First-principles data

We ran r²SCAN+rVV10 on Cu(001)/anti-rutile-type Ti2N(111) and found that its interfacial work of separation is 2.69 J/m^2, its metal–substrate work of adhesion Wa (not exceeding 2σ_metal) is 2.69 J/m^2, its equilibrium contact angle is 70.6 deg and its interfacial separation is 2.12 Å.